DFT results

1. Al2V4O9 (space group P-3c1): an independent-particle absorption spectrum (r2SCAN, shifted to HSE06's gap) theoretical optical absorption edge minus bandgap 0.05 eV, birefringence value (Δn) at λ = 589 nm 2.094, real refractive index (589 nm) 3.48
2. baddeleyite-type tantalum oxynitride, gap: HSE06, wavelength: 450, thickness: 500: an independent-particle absorption spectrum (r2SCAN+rVV10, shifted to HSE06's gap) theoretical optical absorption edge minus bandgap 0.32 eV, real refractive index (450 nm) 2.94, birefringence value (Δn) at λ = 450 nm 0.303
3. orthorhombic silicon diarsenide: an independent-particle absorption spectrum (r2SCAN+D4, shifted to HSE06's gap) theoretical optical absorption edge minus bandgap 0.31 eV, birefringence value (Δn) at λ = 589 nm 0.210, real refractive index (589 nm) 3.75
4. TbCrGeO5 (space group Pbam), gap: own, wavelength: 589, thickness: 500: r2SCAN+U (remark: 4f levels left out) theoretical optical absorption edge minus bandgap 0.27 eV, theoretical Kane energy at the minimum direct band gap 0.00 eV, real refractive index (589 nm) 2.14, birefringence value (Δn) at λ = 589 nm 0.082
5. Cu2HgSiSeS3 (space group Cm), gap: own, wavelength: 589, thickness: 500: r²SCAN theoretical optical absorption edge minus bandgap 0.06 eV, theoretical Kane energy at the minimum direct band gap 0.93 eV, real refractive index (589 nm) 3.06, birefringence value (Δn) at λ = 589 nm 0.197
6. Bi4O7 (space group P-1): an independent-particle absorption spectrum (r2SCAN, shifted to HSE06's gap) theoretical optical absorption edge minus bandgap 0.21 eV, birefringence value (Δn) at λ = 589 nm 0.132, real refractive index (589 nm) 2.50
7. MoTeSe (space group P-3m1): an independent-particle absorption spectrum (r2SCAN, shifted to HSE06's gap) theoretical optical absorption edge minus bandgap 0.77 eV, birefringence value (Δn) at λ = 589 nm 1.099, real refractive index (589 nm) 4.69
8. LiSbS2 (space group R-3): an independent-particle absorption spectrum (r2SCAN, shifted to HSE06's gap) theoretical optical absorption edge minus bandgap 0.55 eV, birefringence value (Δn) at λ = 589 nm 0.130, real refractive index (589 nm) 3.45